Simulation summary

## La3Ag4In7 (space group C2/m)
r2SCAN meta-GGA results
volume: 24.7 Å³ per atom